Simulation summary

| Crystal | Space group | Case | Theory | Magnetization M [μB per atom] |
|---|---|---|---|---|
| Pd₃Pt₄Fe₂(100) | C2/m | 8.2 Å film | EV93 | 0.97 |
| Bi₂FeF₈(100) | C2/m | 9.3 Å film | WC | 0.36 |